DFT results

| Formula | Symmetry | Case | Functional | Remark | Result |
|---|---|---|---|---|---|
| ScNiGa | Imma, no. 74 | - | r2SCAN | - | electronic DOS in a window of about ±0.4 eV centered on the Fermi energy 0.634 states/eV per atom |
| MoPtPd | Imm2, no. 44 | - | PBEsol | - | electronic DOS in a window of about ±0.4 eV centered on the Fermi energy 0.620 states/eV per atom |
| Zr$_4$In$_2$AlGa | Cmmm, no. 65 | superlattice, 2/2 stacking | PBEsol+SOC | doubtful: the k-mesh, or the interpolation on it, may be too coarse | electronic DOS in a window of about ±0.4 eV centered on the Fermi energy 0.694 states/eV per atom |
| L12 TiPd$_3$ | - | - | TASK | - | electronic DOS in a window of about ±0.4 eV centered on the Fermi energy 0.783 states/eV per atom |
| TiCo | Pm-3m, no. 221 | - | WC | - | electronic DOS in a window of about ±0.4 eV centered on the Fermi energy 1.102 states/eV per atom; DOS spin polarization near E$_F$ 14.19 %; maximum local spin moment 0.780 Bohr magnetons |
| Fe$_2$KSe$_2$ | I4/mmm, no. 139 | - | SOGGA | - | electronic DOS in a window of about ±0.4 eV centered on the Fermi energy 0.623 states/eV per atom; DOS spin polarization near E$_F$ 18.68 %; maximum local spin moment 2.729 Bohr magnetons |
| VRuCoPt | Pmmm, no. 47 | - | rSCAN | - | electronic DOS in a window of about ±0.4 eV centered on the Fermi energy 0.764 states/eV per atom |
| BaSrMg$_2$Co$_2$Ga$_4$ | P4/mmm, no. 123 | superlattice, 1/1 stacking | HSE06 | - | electronic DOS in a window of about ±0.4 eV centered on the Fermi energy 0.479 states/eV per atom |
| Mn$_2$FeIr$_2$CoAl$_2$ | P-4m2, no. 115 | - | PBEsol | - | electronic DOS in a window of about ±0.4 eV centered on the Fermi energy 0.663 states/eV per atom; DOS spin polarization near E$_F$ 84.70 %; maximum local spin moment 2.826 Bohr magnetons |
| TaNb$_2$Mo$_3$ | Cmmm, no. 65 | - | WC | - | electronic DOS in a window of about ±0.4 eV centered on the Fermi energy 0.713 states/eV per atom |
| La$_4$Pd$_4$CuAg | Pmma, no. 51 | superlattice, 2/2 stacking | SOGGA | - | electronic DOS in a window of about ±0.4 eV centered on the Fermi energy 0.732 states/eV per atom |
| SrCaMg$_4$In$_2$O$_2$ | P4/mmm, no. 123 | superlattice, 1/1 stacking | AM05 | - | electronic DOS in a window of about ±0.4 eV centered on the Fermi energy 0.335 states/eV per atom |
| LaRuIrAsSi | P4mm, no. 99 | superlattice, 2/2 stacking | optB88-vdW | - | electronic DOS in a window of about ±0.4 eV centered on the Fermi energy 0.483 states/eV per atom |
| Rh6FeIr | P-6m2 | 1 + 1 superlattice | r2SCAN | - | electronic DOS in a window of about ±0.4 eV centered on the Fermi energy 1.071 states/eV per atom; DOS spin polarization near E$_F$ 16.10 %; maximum local spin moment 3.436 Bohr magnetons |
| WO$_2$ | Pnma, no. 62 | - | PBEsol | - | electronic DOS in a window of about ±0.4 eV centered on the Fermi energy 0.286 states/eV per atom |
| NbNiPt | Pmmm | 1 + 1 superlattice | r²SCAN+rVV10 | - | electronic DOS in a window of about ±0.4 eV centered on the Fermi energy 0.670 states/eV per atom |
| Y10CP | R-3m | 1 + 1 superlattice | LDA | - | electronic DOS in a window of about ±0.4 eV centered on the Fermi energy 1.307 states/eV per atom |
| AgHgGa$_2$O$_4$ | P-6m2, no. 187 | - | LDA | - | electronic DOS in a window of about ±0.4 eV centered on the Fermi energy 0.269 states/eV per atom |
| ZrPt$_2$Ga | P6$_3$/mmc, no. 194 | - | WC | - | electronic DOS in a window of about ±0.4 eV centered on the Fermi energy 0.434 states/eV per atom |
| Mg$_2$TaPt$_3$ | P4/mmm, no. 123 | - | r²SCAN+SOC | - | electronic DOS in a window of about ±0.4 eV centered on the Fermi energy 0.407 states/eV per atom |
| Mg$_2$CoZn$_3$ | R-3m, no. 166 | - | PBEsol | - | electronic DOS in a window of about ±0.4 eV centered on the Fermi energy 0.469 states/eV per atom |
| NbNiPd | Pmmm, no. 47 | superlattice, 1/1 stacking | r2SCAN | - | electronic DOS in a window of about ±0.4 eV centered on the Fermi energy 0.676 states/eV per atom |
| Ni$_2$GaSnAl | P2/m, no. 10 | superlattice, 1/1 stacking | HSE06 | - | electronic DOS in a window of about ±0.4 eV centered on the Fermi energy 0.182 states/eV per atom |
| CdHgS2 | P4/nmm | 2 + 2 superlattice | r2SCAN | - | electronic DOS in a window of about ±0.4 eV centered on the Fermi energy 0.266 states/eV per atom |